Computed values

crystal	symmetry	method	electron effective mass m<sub>e</sub>* along the c direction [mₑ]	effective mass of electrons along the crystallographic a axis [mₑ]	electron effective mass m<sub>e</sub>* along the b direction [mₑ]
RbLiCl2	Cmcm	r2SCAN+rVV10	0.44	0.46	0.48